Computed values

orthorhombic Ti5MoAl2 (space group Amm2, no. 38) | r²SCAN | net moment: 0.00 μB/atom
triclinic NdAlBi2 (space group P-1, no. 2) | r2SCAN+rVV10 (remark: 4f moments left out) | net moment: 0.00 μB/atom
monoclinic LiSm2YTe5 (space group C2/m, no. 12) | r2SCAN+rVV10 (remark: 4f moments left out) | net moment: 0.00 μB/atom
orthorhombic MoMn2B4 (space group Immm, no. 71) | r²SCAN | net moment: 0.61 μB/atom